First-principles data

When a tantalum atom occupying a gallium lattice site in GaAs is calculated with HSE06, the minimum stable charge state is 0.00 e.

We ran r²SCAN with HSE06 band edges + a polaron self-interaction correction on a zinc atom occupying a scandium lattice site in monoclinic Al<sub>7</sub>ScN<sub>8</sub> (space group Cm, #8) (chemically ordered alloy) (remark: this method missed its lab check on levels) and found that its E<sub>ZPL</sub> (electron capture, initial charge 0) is 3.89 eV, its relaxation energy for electron capture in charge state 0 is 0.51 eV, its mean phonon energy of the q → q − 1 electron-capture transition with q = 0 is 75 meV, its Huang–Rhys factor S (lower bound, electron capture, q = 0) is 6.8, its classical electron capture barrier for charge state 0 is 5.59 eV and its PL FWHM (300 K, electron capture, initial charge 0) is 0.49 eV.

We ran r²SCAN+rVV10//rev-vdW-DF2 on the dissociation of adsorbed CH<sub>3</sub>CH<sub>2</sub>CH<sub>3</sub> into adsorbed CH<sub>3</sub>CHCH<sub>3</sub> and H on the Ni/Si-terminated NiSi(111) surface (remark: the same calculation in rev-vdW-DF2 missed its lab check) and found that its intrinsic activation energy of the surface step, from the adsorbed reactant is 1.01 eV and its transition-state energy referenced to the vapor-phase reactant is 0.65 eV.

We ran PBEsol on the band of the scissor of NH2 bonded to Si (3 modes per cell) at the reacting site after the step N-H* + Hf(NEtMe)4 → N-Hf(NEtMe)3* + HNEtMe on β-Si3N4(0001) with 6.0 NH2 and 6.0 NH per nm² (1.5 nm² cell) (remark: not checked against measurements; the product may have lower forms; rough, from few k-points) and found that its in-plane IR intensity per cell (x + y) is 37 km/mol.

When polar orthorhombic (Pca21) ZrO2 with Ca on 3.12% of the cation sites and compensating vacancies on 1.56% of the O sites ((111) film at +3% biaxial strain, one quasi-random Zr31CaO63 cell, single domain, axis 1 the long one and 3 along the polarization as counted from fluorite) is calculated with PBEsol (remark: not checked against measurements), the elastic stiffness C<sub>44</sub> is 59 GPa, the elastic stiffness C<sub>55</sub> is 29 GPa and the elastic stiffness C<sub>66</sub> is 65 GPa.

When rutile TiO2 ((101) film strained 25% of the way to the lattice of RuO2, space group P21/c, the ideal rutile cell's axes) is calculated with r²SCAN+rVV10 (remark: this method missed its lab check; r2SCAN+rVV10 missed a lab check of how strain shifts anatase's soft mode; undoped rutile TiO2 comes out much too soft), the frequency of the soft mode polarized along a is 111 cm⁻¹, the frequency of the soft mode polarized along b is 121 cm⁻¹, the polar soft-mode frequency ω<sub>SM</sub> along c is 111 cm⁻¹, the soft-mode share of the a-axis lattice permittivity is 0.49, the fraction of the b-axis ionic permittivity due to the soft mode is 0.98 and the soft-mode dielectric strength normalised to the sum over all polar phonons (E ∥ c) is 0.57.

We ran HSE06 on r²SCAN geometries on an In atom (neighbours O at 2.12, 2.16, 2.21, 2.23, 2.28 and 2.28 Å; nearest metal Zn at 3.05 Å; 3.59 Å from the defect) at an O vacancy (charge +1; the missing O was bonded to 2 In and 1 Zn; nearest metals Zn at 1.8 Å, In at 2.2 Å, In at 2.3 Å, Zn at 3.2 Å and Zn at 3.3 Å) in amorphous In-Zn oxide (In:Zn = 1:3) (remark: a learned potential made the glass; it may ionize in a larger cell; this form is never the stable one in HSE06) and found that its atomic s spin population ρ<sub>s</sub> in the PAW sphere is 0.002 electrons, its l = 1 projected spin population in the atom's PAW augmentation sphere is 0.000 electrons and its d spin density integrated over the atom's PAW sphere is 0.000 electrons.

We ran PBEsol on Rh vacancy in RhSi (space group Pnma) (remark: the same calculation in r2SCAN missed its lab check on diffusion in compounds) and found that its effective formation energy at 300 °C and exact stoichiometry is 2.22 eV.

We ran HSE06 (partly with r²SCAN force constants) + T-matrix and Boltzmann transport on a germanium atom occupying a silicon lattice site in 4H-SiC (4H structure, h site of the Si sublattice, 1e20 uncharged defects per cm³, mean over all directions) (remark: the same calculation in r2SCAN missed its lab check) and found that its loss of lattice thermal conductivity (LTC) at room temperature is 50 % and its excess thermal resistivity at room temperature is 2.1 m K/kW.

We ran scalar-relativistic MP2 on an isolated neutral Te–Bi atom pair (lowest state found, impact parameter b = 0, vs. E<sub>cm</sub>) (remark: not checked against measurements) and found that its internuclear separation at closest approach for E = 300 eV is 1.056 Å.

When an O atom (neighbours Zn at 1.98 Å (which has 4 O), In at 2.08 Å (5 O), In at 2.13 Å (4 O), Ga at 2.32 Å (4 O); 2.23 Å from the defect) at an O vacancy (charge 0; the missing O was bonded to 1 In, 2 Ga and 1 Zn; nearest metals Ga at 1.5 Å, Ga at 1.7 Å, Zn at 2.2 Å, In at 2.4 Å and Ga at 3.5 Å) in amorphous InGaZnO4 (1 eV broadening, energy scale calibrated to ZnO's measured peak) is calculated with LAK with a full core hole on r²SCAN geometries (remark: not checked against measurements; a learned potential made the glass), the oxygen K-edge photoabsorption cross section at peak 1 of 5 is 1.08 Mb, the σ<sub>abs</sub> at O K-edge peak 2 of 5 is 0.69 Mb, the O K-edge XANES intensity at the top of peak 3 of 5 (as a cross section) is 0.68 Mb, the maximum cross-section of the 4th of 5 peaks in the O K-edge absorption spectrum is 0.65 Mb and the maximum cross-section of the 5th of 5 peaks in the O K-edge absorption spectrum is 0.53 Mb.

When the elementary step *AlH<sub>2</sub>(N(CH<sub>3</sub>)<sub>2</sub>) → *AlH<sub>2</sub> + *N(CH<sub>3</sub>)<sub>2</sub> on the (110) surface of tungsten is calculated with harmonic transition-state theory on RPBE//rev-vdW-DF2, the log10(k<sub>f</sub>/s⁻¹) at 200 °C is 9.2, the log10(k<sub>f</sub>/s⁻¹) at 300 °C is 10.0, the log10(k<sub>f</sub>/s⁻¹) at 400 °C is 10.5, the 300 °C reverse rate constant per site at unit coverages, log10(k/s⁻¹) is 8.2 and the log10 of the reactive sticking coefficient at 300 °C is 0.0.

When the gas-phase dissociative electron attachment e⁻ + Ga(SiMe3)Cl2 → GaCl2⁻ + SiMe3 is calculated with r²SCAN-D4//ωB97X-D3(BJ) (remark: not checked against measurements), the thermodynamic threshold energy at 0 K is 0.02 eV.

When polar orthorhombic (Pca21) HfO2 with Sr on 3.12% of the cation sites and compensating vacancies on 1.56% of the O sites ((001) film at -3% biaxial strain, one quasi-random Hf31SrO63 cell, uniform polarization reversal with oxygen crossing the cation planes, through Pbcm) is calculated with LDA (remark: not checked against measurements), the energy barrier for polarization reversal is 122.7 meV per formula unit, the ΔE(reversed − initial), same dopant site occupancy is -0.2 meV per formula unit and the ½ΔP on switching, c-axis component is 64.8 μC/cm².

We ran r²SCAN+rVV10 on benzene adsorbed on bare θ-TaN(0001), ending in Ta (coverage 1.12 per nm², intact) (remark: this method missed its lab check; the surface is metastable, as it has a lower form) and found that its ΔE<sub>ads</sub> (negative means binding) is -3.97 eV.

When a nitrogen atom occupying an oxygen lattice site next to a hydrogen interstitial in monoclinic HfO<sub>2</sub> (space group P2<sub>1</sub>/c, #14) (q = -1, S = 1/2, 3-fold coordinated O site with a mean Hf–O distance of 2.08 Å, approximate C1 symmetry) is calculated with DD-PBE0 on HSE06 geometries (remark: this charge is never the stable one), the total spin population on the H atoms is 0.01 electrons, the total spin population on the Hf atoms is 0.64 electrons, the total spin population on the N atoms is 0.01 electrons and the total spin population on the O atoms is 0.34 electrons.